[r²SCAN] nickel tantalum oxide (Ni₃Ta₇O₂₀) (C2/m): theoretical minimum direct energy gap = 0.47 eV
[HSE] RbAg2TaTe4 (I-42m): theoretical minimum direct energy gap = 0.51 eV, theoretical Eg^SOC = 0.47 eV
[r2SCAN+rVV10] thallium calcium telluride (Tl₂CaTe₂) (R3̄m): theoretical minimum direct energy gap = 1.55 eV
[HSE] BiGaO3 (I4/m): theoretical minimum direct energy gap = 3.28 eV